Computed values

| formula | space group | case | method | result |
|---|---|---|---|---|
| BaCu₂HfSe₄ | I222 | (001) surface plane, 12.7 Å thick | MACE-MPA-0 (machine-learned potential) | E_surf 0.16 J m-2 |
| Sr₆S₅Se | C2/m | (010) surface plane, 19.1 Å thick | r2SCAN | E_vac − E_VBM 4.21 eV |